Calculated properties

Within PBE, the (100) surface of monoclinic TiW4 in #12 (6.4 Å film) (remark: doubtful: it includes the strain energy of another functional's geometry) is found to have a surface energy γ of 3.53 J m⁻².

Within RPBE, the (001) surface of monoclinic RuCoAl2 in #4 (9.3 Å film) (remark: doubtful: it includes the strain energy of another functional's geometry) is found to have a surface energy γ of 2.04 J m⁻².